Calculated properties

Within DFT (r2SCAN), Ba2Br2H5KNa2 (I4/mmm, No. 139) is found to have an incompressibility of 24 GPa.
Within DFT (r2SCAN), AlC2Nb4 (P6_3/mmc, No. 194) is found to have a shear elastic modulus of 120 GPa and a modulus of elasticity of 301 GPa.
Ba12HgO18Pt5 (P-1, No. 2) was studied in hybrid DFT (HSE06), where its E_f equals -2.0 eV per atom.
Within a learned potential, on slabs that it relaxed and DFT didn't, BaO7W2 (P-3, No. 147) is found to have an area-weighted surface energy of the Wulff shape (MLIP-relaxed slabs, no DFT relaxation) of 0.66 J m⁻², a surface area share of the dominant form in the equilibrium morphology (slabs relaxed by ML potential, not DFT) of 52 %, a flatness of the equilibrium crystal shape from slabs relaxed with a machine-learning potential rather than DFT of 1.03, an elongation of the equilibrium crystal shape from slabs relaxed with a machine-learned potential rather than DFT of 1 and an equilibrium morphology sphericity (slabs optimised by ML potential, not by DFT) of 0.92.
Within r2SCAN+rVV10, As2Be2Ca2S (R-3m, No. 166) is found to have an E_f of -1.3 eV per atom.
Ge4Se14Y5 (C2/m, No. 12) was studied in DFT (r2SCAN), where its ρ equals 4.59 g/cm3, its energy above the convex hull of competing phases equals 80 meV/atom, its cohesive energy equals 4.36 eV per atom and its DOS at EF equals 0.52 per eV per atom.
Within DFT-PBEsol, U2GeSi5 (I4/mmm) is found to have a net magnetization of 0.0 Bohr magnetons per atom.
Within DFT (r2SCAN), GaLa2N2 (P4/nmm, No. 129) is found to have an E_f of -1.3 eV per atom.
Within DFT (r2SCAN), Co2Fe3 (R-3m, No. 166) is found to have a largest atom-resolved magnetic moment of 3.00 μ_B, a magnetization of 2.47 T, a magnitude of the spin polarization at the Fermi level of 37 % and an energy of the lowest non-ferromagnetic order relative to the ferromagnetic state of 231 meV per magnetic atom. Measurements on Co0.4Fe0.6 (alloy) find a saturation magnetisation of 2.43 T (film, electrodeposited with boron reducer, annealed at 200 C).
Within DFT-PBEsol, a (210)-oriented Al3Ta5Ti4W4 surface (Fm-3m, No. 225) is found to have a surface energy of 2.7 J m⁻².
Within DFT (r2SCAN), a (010)-oriented Ag2HgS3SeSi surface (Cm, No. 8) is found to have a surface energy of 0.3 J m⁻².
GdAg7TiV7O8F32 (P1) was studied in DFT (r2SCAN), where its E_f equals -2.7 eV per atom.
a (102)-oriented Ba2Ga surface (Pnma, No. 62) was studied in r2SCAN+rVV10, where its surface energy equals 0.5 J m⁻².
HfTi2Al (I4/mmm) was studied in DFT (r2SCAN), where its E_f equals -0.2 eV per atom.
Within r2SCAN+U+rVV10, CuGeO3 (copper metagermanate) (I4_1/amd, No. 141) is found to have a largest atom-resolved magnetic moment of 0.73 μ_B, a magnetization of 0.00 T and an energy of the lowest non-ferromagnetic order relative to the ferromagnetic state of -13 meV per magnetic atom.
Within r2SCAN+rVV10, a (001)-oriented GdLuO4Rb2 surface (P2/m, No. 10) is found to have a surface energy of 0.8 J m⁻².
Within DFT (r2SCAN), BeCu5Ge2Hg2Te10 (I-4, No. 82) is found to have a ρ of 6.46 g/cm3, an energy above the convex hull of competing phases of 20 meV/atom, a cohesive energy of 2.89 eV per atom and a DOS at EF of 0.23 per eV per atom.
Within r2SCAN+rVV10, K2S3SbSe2V (Pm, No. 6) is found to have an atomic volume of 29 Å^3/atom.
Within DFT (r2SCAN), Ag3Hg2Sc (Amm2, No. 38) is found to have an atomic volume of 19 Å^3/atom.
Within DFT (r2SCAN), HfNi6Si4 (P-6m2, No. 187) is found to have an atomic volume of 12 Å^3/atom.
Within an optimally tuned hybrid (PBE-based), GaITe (Pnnm, No. 58) is found to have an optimally tuned short-range exact-exchange fraction of 45.2 % and a spread of the Wannier function used for tuning of 2.38 Å².
Within DD-r2SCANH with spin-orbit coupling, Ge2O9Sb2 (C2/c, No. 15) is found to have a DD-r²SCANH Eg(min. direct) − Eg(fundamental) of 0.05 eV.
C2NTaTi2 (P-3m1, No. 164) was studied in DFT (r2SCAN), where its atomic volume equals 10 Å^3/atom.
BNO3SnTi (P3, No. 143) was studied in DFT (r2SCAN), where its incompressibility equals 45 GPa.
Al2CuN4Ta (P-3m1, No. 164) was studied in DFT (r2SCAN), where its atomic volume equals 11 Å^3/atom.
Within DFT (r2SCAN), 2H-carborundum (P6_3mc, No. 186) is found to have a ρ of 3.22 g/cm3 and a cohesive energy of 6.43 eV per atom. Experimentally, SiC (P63mc) has a density of 3.2 g/cm³ (2H wurtzite, single crystal, X-ray density, X-ray diffraction). Experimentally, SiC (phase not stated) has a cohesive energy of 1230 kJ/mol (298 K, enthalpy of atomization at 25 C).
Within DFT-PBEsol, Au2Ta4N3 (P63/mmc) is found to have an atomic volume of 13 Å^3/atom.
Within DFT (r2SCAN), Sc2HfO5 (Cmc21) is found to have a static relative permittivity of 13.
SSnSr3 (Pnma, No. 62) was studied in r2SCAN+rVV10, where its atomic volume equals 35 Å^3/atom.
The (211) surface of B2 ZrCo (Pm-3m) was studied in DFT (r2SCAN), where its surface energy equals 2.2 J m⁻².
Within DFT (r2SCAN), the (111) surface of Cs11KMg2Ge16 (P21) (remark: may be polar) is found to have a surface energy of 0.2 J m⁻².
samarium orthoaluminate perovskite was studied in DFT (r2SCAN), where its EST (hole) equals 0.41 eV and its single-particle level of the hole polaron measured from the VBM equals 1.52 eV.